Computed values

According to ωB97X-D3(BJ), the product complex of the gas-phase oxygen transfer Mo(CH2CHCHCH2)2 + N2O → MoO(CH2CHCHCH2)2 + N2 (triplet multiplicity) has a r(N–O) of the scissile bond of 3.32 Å, a MBO of the N–O bond that breaks in the reaction of 0.00, a molybdenum–oxygen distance for the bond that the reaction forms of 1.70 Å and a MBO of the Mo–O bond that forms in the reaction of 1.97.